Simulation summary

Crystal & Symmetry & System & Functional & Result \\
\hline
triclinic HgGaBr$_4$ & P-1, No. 2 & at 6 GPa & PET-MAD-S 1.6+D3(BJ) (machine-learned potential) & min. optical phonon freq. at Γ (imag. as negative) 27.00 cm⁻¹ \\
trigonal Mg$_5$ZnS$_2$Te$_4$ & P3m1, No. 156 & +1.2% biaxial strain in the (0001) plane & GGA-PBEsol & E$_{strain}$ 1.947 meV atom⁻¹; mean in-plane stress σ$_∥$ (positive = tensile) 0.898 GPa \\
monoclinic ScGaAl$_2$N$_4$ & Pm, No. 6 & - & mBJ & calculated band gap E$_g$ 4.2 eV \\
orthorhombic PbZn$_3$SeTe$_3$ & Pmm2, No. 25 & on the lattice of PbCd3SeTe3 & HSE & calculated band gap E$_g$ 1.5 eV \\